La5Si3O13 (P63/m) by r²SCAN → hole mass parallel to the c-axis 2.2 m_0